With PBEsol on r2SCAN geometries, we obtain for Si-site Re in rhodium silicide in #62 (remark: not checked against measurements) a solution energy of Re relative to bulk Re and bulk Si of 4.48 eV.

With r²SCAN, we obtain for an In atom (bonded to 6 O; 2.24 Å from the defect) at an O vacancy (charge +2; the missing O was bonded to 4 In; nearest metals In at 2.1 Å, In at 2.2 Å, In at 2.2 Å, In at 2.2 Å and Ga at 3.4 Å) in amorphous In-Ga oxide (In:Ga = 1:1) (remark: such values missed their lab check, which had only other elements; a learned potential made the glass) a ¹¹⁵In NMR quadrupolar coupling parameter C_Q of -156 MHz and a η$_Q$ of 0.59.